Formula; System; Functional; Shortest Mo-Mo bond distance [Å]; Mo-Mo bond length (max) [Å]; Shortest surface–adsorbate Mo–C distance [Å]; Maximum bond length r_max(Mo–C_ads) [Å]; Length of the Mo-Ru bond to the adsorbed species [Å]
clean Mo(110) surface; "surface Mo atom (bonded to 10 Mo, and to 2 C and Ru of the adsorbate; 0.1 Å below the adsorbate-free surface's top heavy atom) beside intact adsorbed tricarbonyl(1,3-cyclohexadiene)ruthenium, adsorbate coverage of 0.89 per nm²"; r2SCAN+rVV10; 2.63; 3.21; 2.17; 2.18; 2.74